Calculated properties

Crystal  Space group  System  Method  Remark  Result  observed
6H-TiBaO3  -  Ti-site Sc (Sc_Ti) (site 1 of 2), 1 out of 6  r2SCAN+D3(BJ)  doubtful: the cell's symmetry or starting geometry may have kept it from a lower structure  computed maximum gap around the Fermi energy 2.415 eV; computed energy gap between occupied and unoccupied states 0.000 eV  TiBaO3 (P4mm): band gap = 3.3 eV (n-type)
ordered In0.875Ga0.125P0.5As0.5  Pmm2, orthorhombic  -  r2SCAN  -  a-axis length 8.403 Å; b 8.417 Å; lattice constant c 5.951 Å  -
CaO2 (010) surface  Pna21, orthorhombic  3.6 Å thin film  HSE06  -  mean NN distance 1.729 Å; extent of the slab's atomic coordinates along the surface normal 1.916 Å; minimum nearest-neighbour distance 1.469 Å  -
MgHg2STe2  Cm  Se substituting for Te (next to 3 Hg and 1 Mg), 1 in 12  LDA  doubtful: it includes the strain energy of another functional's geometry  substitution energy E_sub -0.22 eV  -